[HISS] interstitial H near the interface of Al2O3 on cation-terminated In0.5Ga0.5As(001), 0.6 Å into the amorphous Al2O3 from interface 1, the upper cation-terminated (001) face of In0.5Ga0.5As against Al2O3, bonded to 1 O at charge +1, bonded to 1 O at charge -1 (remark: one site in one model; shallow levels aren't counted): equilibrium defect charge state across the full band gap of In0.5Ga0.5As = 1 e